Calculated properties

Compound  Symmetry  System  Theory  Remark  Result
originally adsorbate-free amorphous Al2O3 following an uptake of 7.2 HF per nm²  -  removal of one surface atom as AlF3(g), surface area of 1.11 nm² per cell  r2SCAN+rVV10  not checked against measurements; a rebuilt layer, which a real surface needn't reach; an upper bound; one patch of a glass that a learned potential made  E_removal (easiest site found, any ligands from the surface) 4.51 eV
gaseous ZrMeF3  -  name: trifluoro(methyl)zirconium  binary-encounter-Bethe (BEB) theory on Hartree-Fock orbitals with an ωB97M-V threshold  not checked against measurements; Hartree-Fock's electronic state may differ from DFT's  maximum total electron-impact ionization cross section 8.96 Å²; electron energy at the ionization cross section maximum 101 eV
tetragonal Al3Nb  I4/mmm, tetragonal  bound F–vacancy pair, with the vacancy on the Nb site,, F coordination: 2 Al, incl. E_f(V_Nb) vs. elemental Nb, F source: HF, H2 released  PBEsol on rescaled r2SCAN geometries  not checked against measurements  E_sol (no ZPE) 2.36 eV; impurity solution energy after r2SCAN zero-point correction 2.29 eV
surface reaction CC(O)CHC(CF2)O_ads → CHC(CF2)O_ads + CCO_ads over Cu(111)  -  -  optB88-vdW//rev-vdW-DF2  not checked against measurements  reaction energy with each species adsorbed separately -0.23 eV
bilayer of GaSe-type In2SSe (Se-In-In-S from the bottom) on InSe with its upper layer shifted 5/6 of the cell's long diagonal from AbbA AccA stacking  -  sites lettered from the bottom, anions in capitals, strained to a common lattice, AbbA BaaB is at 1/3  r2SCAN+rVV10  not checked against measurements  energy relative to AbbA BaaB stacking 52.70 meV per unit cell; interlayer distance between facing atomic planes 3.565 Å; potential step (top vacuum minus bottom vacuum) -174.9 mV
gaseous BMe(PH3)  -  name: methyl(phosphine)boron  CCSD(T)//ωB97X-D3(BJ)  not checked against measurements  VDE (anion) 0.50 eV
single Ru atom on freestanding 1H-MoS2 monolayer with one S vacancy in the top S layer  -  at the transition state for crossing the sheet  r2SCAN+rVV10  -  Δz from the sheet mid-plane (positive upward) -0.57 Å; Ru Bader charge 0.09 e; Hirshfeld spin moment of Ru 0.49 μ_B; spin moment of the whole cell (N↑ − N↓) 0 μ_B; shortest Ru–Mo distance d_min 2.14 Å; shortest Ru–S distance d_min 2.23 Å
a-SiCN:H with 21 at.% H (modeled as Si46N32C26H28)  -  reaction Si-N + HF → Si-F + H-N of one molecule with one Si-N bond, one representative scissile bond of 1.73 Å making angles of 121° and 122° at N, first shells: 2 N and 2 C around the attacked Si, 3 Si around the leaving N  rev-vdW-DF2 on r2SCAN+rVV10 geometries  the same calculation in r2SCAN+rVV10 missed its lab check on reaction energies; the glass is a bond-switching model; this glass's gap and easiest reactions may be those of defects; the attacked bond doesn't fully break  reaction energy relative to the gas-phase molecule and the pristine glass (negative = exothermic) 0.82 eV
a Si dangling bond (backed by three O) near the interface of SiO2 on Si(001) (model 4)  -  3.8 Å into the amorphous SiO2 from interface 1, total charge 0, reaction: Si• + H2 → Si-H + H  r2SCAN + transition-state theory with a kT/h prefactor  one path at one site in one model; the same calculation in HSE06 missed its lab check  common logarithm of the forward rate coefficient in s⁻¹, with zero-point correction, at 125 °C 9.4; common logarithm of the forward rate coefficient in s⁻¹, with zero-point correction, at 400 °C 11.1
amorphous multicomponent oxide with In, Ga and Zn cations in a mole ratio of 1:1:4  -  O atom (neighbours Ga at 1.86 Å (which has 4 O), Zn at 2.06 Å (5 O), Zn at 2.07 Å (4 O), Zn at 2.08 Å (4 O); 2.87 Å from the defect) at an O vacancy (charge +1; the missing O was bonded to 3 Zn; nearest metals Zn at 1.9 Å, Zn at 1.9 Å, Zn at 2.5 Å, Zn at 3.0 Å and Zn at 3.0 Å)  LAK on r2SCAN geometries  not checked against measurements; a learned potential made the glass; it may ionize in a larger cell; this form is never the stable one in HSE06  ¹⁷O Fermi contact term -47.3 MHz; smallest-magnitude ¹⁷O A-tensor principal component -40.3 MHz; intermediate-magnitude ¹⁷O A-tensor principal component -40.6 MHz; principal ¹⁷O HFCC (largest in magnitude) -61.1 MHz
the gas-phase reaction BMe2(NCO) → BMe2 + NCO  -  -  PBE0-D3(BJ)  not checked against measurements  bond dissociation energy at 298 K (as an enthalpy) 562.1 kJ mol⁻¹; ΔrS(298 K, 1 bar) 165 J/(mol K)
the gas-phase reaction SiEt4 → SiEt3 + Et  -  -  a collision-limit estimate on ωB97M-V//PBE0-D3(BJ)  not checked against measurements  log10(k∞,max/s⁻¹) at 200 °C -20.7; log10(k∞,max/s⁻¹) at 300 °C -13.4; log10(k∞,max/s⁻¹) at 400 °C -8.3